DFT results

| crystal | space group | case | method | remark | result |
|---|---|---|---|---|---|
| α-Al2O3 | R-3c, #167 | Sb_Al defect, net spin moment: 1 μB for charge -3, 0 μB for charge -4, metastable defect configuration for charge -4 | HISS | one charge is never the lowest (negative U); an unsure charge correction; this method missed its lab check | transition level above valence band (-3/-4) 8.55 eV; transition level below conduction band (-3/-4) 0.89 eV |
| α-GaN | - | Ni_i defect, total spin moment of 2 μB in the +2 charge state and 1 μB in the +1 charge state | DFT (r2SCAN) | this method missed its lab check | transition level above valence band (+2/+1) 0.74 eV; transition level below conduction band (+2/+1) 1.62 eV |
| zinc-blende ZnS | F-43m | Sb on S's site | hybrid DFT (HSE06) | a charge may not be stable; the host's gap may be too narrow; not checked against measurements | transition level above valence band (+3/+2) 0.23 eV; transition level below conduction band (+3/+2) 3.15 eV; transition level above valence band (+2/+1) 0.23 eV; transition level below conduction band (+2/+1) 3.14 eV |
| monoclinic ZrO2 | P21/c | Co on Zr's site, net spin 4 μB at charge -1 and 3 μB at charge -2 | DFT (r2SCAN) | this method missed its lab check | transition level above valence band (-1/-2) 1.74 eV; transition level below conduction band (-1/-2) 2.41 eV |
| InGaZnO4 | P2/m, #10 | (N_O–V_O) defect complex, two O sites in an ordered cation arrangement, one with 2 Ga + 2 Zn neighbours (mean distance 2.03 Å), the other with 3 In + 1 Zn (mean distance 2.12 Å), net moment of 0 μB in charge state +3 and 1 μB in charge state +2 | DD-r2SCAN | one charge is never the lowest (negative U); the pair isn't bound at some charges | transition level above valence band (+3/+2) 0.96 eV; transition level below conduction band (+3/+2) 3.12 eV |
| ordered Hf0.5Zr0.5O2 | Cmmm, #65 | Pb_Zr defect | hybrid DFT (HSE06) | spin-orbit coupling matters here, and is left out; the host's gap may be too narrow | transition level above valence band (0/-2) 2.98 eV; transition level below conduction band (0/-2) 2.34 eV |
| B-Nb2O5 | C2/c, #15 | Mg_Nb defect | r2SCAN with HSE06 band edges | the host's gap is unsure; the carriers probably lie mostly on the host's atoms | transition level above valence band (-1/-3) 1.29 eV; transition level below conduction band (-1/-3) 2.77 eV |
| HfSiO4 | I41/amd | P on Si's site next to interstitial H, in its lowest form at each charge | DFT (r2SCAN) | the pair may not be bound; not checked against measurements | transition level above valence band (+2/0) 3.35 eV; pressure coefficient of the transition level's height above the valence band (+2/0) -3 meV/GPa; pressure coefficient of the transition level's depth below the conduction band (+2/0) 28 meV/GPa |
| added ruthenium atom in borosilicate glass with B:Si = 4:15 | - | mean over the most stable site of each cell | DFT (r2SCAN) | not checked against measurements; the glass is a bond-switching model; inside a band | transition level above valence band (+3/+2) -1.00 eV |
| sinoite (Si2ON2) | - | Ce_Si defect | DD-RSH-CAM | less sure for a partly filled d or f shell; the carriers may be the host's own; a charge may not be stable; the host's gap may be too wide; not checked against measurements | transition level above valence band (+4/+3) 0.75 eV; transition level below conduction band (+4/+3) 7.35 eV; transition level above valence band (+3/+1) 0.90 eV; transition level below conduction band (+3/+1) 7.21 eV |
| interstitial In in porous organosilicate glass (SiCOH) (methyl:Si ratio 2:3) | - | mean over the most stable site of each cell | HSE06 on r2SCAN geometries | not checked against measurements; the glass is a bond-switching model; inside a band | transition level above valence band (+2/+1) -0.04 eV |
| a-In-Ga-Zn-O (In:Ga:Zn = 3:1:2) containing an O_i defect | - | site relaxing to a peroxide at q = 0, d(O–Ga) = 1.92 Å and d(O–Zn) = 1.98 Å on the first O, d(O–Ga) = 2.02, 2.09 Å on the second | DFT (r2SCAN) | a learned potential made the glass; not checked against measurements, and a related check on crystals missed; one site in one model | transition level above valence band (0/-2) 0.62 eV |
| β-Si3N4 | - | Sb_Si defect, net spin moment: 1 μB for charge 0, 0 μB for charge -1, metastable defect configuration for charge 0 | HISS | it has rearranged away from the named sites; one charge is never the lowest (negative U); this method missed its lab check | transition level above valence band (0/-1) 2.26 eV; transition level below conduction band (0/-1) 4.36 eV |
| wurtzite AlN | - | (Mg_Al–V_Al) defect complex, most stable geometry for each charge state | DFT (r2SCAN) | the spin is unsure; its two charges lie on unlike sites or axes; not checked against measurements | transition level above valence band (0/-1) 0.85 eV; pressure coefficient of the transition level's height above the valence band (0/-1) -11 meV/GPa; pressure coefficient of the transition level's depth below the conduction band (0/-1) 53 meV/GPa |
| Mo adatom on free-standing monolayer 2H-MoTe2 | - | - | rev-vdW-DF2 | the same atoms are lower as another defect; its spin or shape changed in this method; such values missed their lab check | transition level above valence band (0/-1) 1.33 eV; transition level below conduction band (0/-1) -0.23 eV; transition level relative to the vacuum level (0/-1) -3.75 eV |
| 4H-SiC | P63mc | Y on C's site, on the 2a site with 4 Si neighbours at a mean 1.89 Å | G0W0@r2SCAN + r2SCAN relaxation energies | less sure for a partly filled d or f shell; the host's gap may be too narrow; not converged with the cell's size; not checked against measurements | transition level above valence band (+2/+1) 2.15 eV |
| C_B–V_N complex in free-standing monolayer h-BN | - | - | hybrid DFT (HSE06) | an unsure charge correction; such values missed their lab check | transition level above valence band (-1/-2) 6.18 eV; transition level relative to the vacuum level (-1/-2) -0.39 eV |
| monoclinic Ga2O3 | - | V_Ga defect, Ga site with 4 O ligands, mean bond length 1.84 Å, net spin moment 2 μB when the charge is +1 and 1 μB when it is 0 | DD-r2SCAN | the same atoms are lower as another defect; one charge is never the lowest (negative U) | transition level above valence band (+1/0) 2.55 eV; transition level below conduction band (+1/0) 3.00 eV |
| Hf on W's site beside a vacancy of S in free-standing monolayer 2H-WS2 | - | - | dielectric-dependent range-separated hybrid r2SCAN | depends on the cell's size; such values missed their lab check | transition level above valence band (+1/0) 0.17 eV; transition level below conduction band (+1/0) 2.76 eV; transition level relative to the vacuum level (+1/0) -6.26 eV |
| α-quartz SiO2 | - | Pt_Si defect, most stable geometry for each charge state | hybrid DFT (HSE06) | a doubtful state; not checked against measurements | transition level above valence band (0/-1) 3.27 eV |
| diamond cubic Si | Fd-3m | Cl on Si's site, net spin 1 μB at charge +2 and 0 μB at charge +1 | HISS | the spin is unsure; may be a broken-symmetry spin state; this method missed its lab check | transition level above valence band (+2/+1) 0.27 eV; transition level below conduction band (+2/+1) 1.15 eV |
| Rh interstitial in hydrogenated amorphous silicon nitride (a-SiN:H, 20 at.% H) | - | mean over the most stable site of each cell | DFT (r2SCAN) | not checked against measurements; the glass is a bond-switching model | transition level above valence band (+1/-1) 1.82 eV |
| wurtzite InN | P6_3mc, #186 | Zn_In defect | r2SCAN with HSE06 band edges | an unsure finite-size correction; may be too deep; only probably shallow; this method missed its lab check | transition level above valence band (0/-1) 0.10 eV; transition level below conduction band (0/-1) 0.58 eV |
| GaSb-I | - | H_Sb defect | DD-RSH-CAM | an unsure finite-size correction; spin-orbit coupling matters here, and is left out | transition level above valence band (0/-2) 0.39 eV; transition level below conduction band (0/-2) 0.62 eV |